DFT-PBEsol gives a double perovskite AuAgCs₂Cl₆(100) slab [#139] (thickness t = 14.4 Å) an electron affinity of 5.18 eV.